First-principles data

r2SCAN predicts that AuZn₆Ga₁₂ in R3̄, #148 has a Ga 4p PDOS per atom integrated over occupied states of 2.3 and an occupied Ga 4p band centre relative to E_F of -3.93 eV.